Task: estimate the r²SCAN+rVV10 on rescaled rev-vdW-DF2 geometries result for N-substituted Ru(0001) (one host atom replaced in the top layer) (N does not stay on-site when relaxed) (remark: the same calculation in rev-vdW-DF2 missed its lab check on pure metals; metastable, as the impurity lies lower away from the site).
Answer: substitution energy of N for Ru (N referenced to gas-phase NH₃ minus 3/2 H₂, Ru to solid Ru) 1.83 eV and seg. energy (ref. like site at depth 4.2 Å, negative favors this site) -2.48 eV

Q: What does r²SCAN-D4/SMD//B3LYP-D4 with no outer waters give for the aqueous ligand exchange [Co(H₂O)₆]³⁺ + C₂H₆O₇P₂²⁻ → [Co(C₂H₆O₇P₂)(H₂O)₄]⁺ + 2 H₂O (ligand, in any protonation state: 1-hydroxyethane-1,1-diphosphonate) (remark: the same calculation in ωB97M-V/SMD missed its lab check; the method's mean absolute error on like measurements is 8.8 log units)?
A: The binding constant expressed as log10 K at 25 °C is 28.5.